Calculations on the Ru_Mo + C_i defect complex in Mo (Im-3m) (108-site cell, d_pair = 2.11 Å, 4 host neighbors in common, CN(C–Mo) = 5) with DFT (r2SCAN) yield a shortest C-Mo interatomic distance of 1.95 angstrom.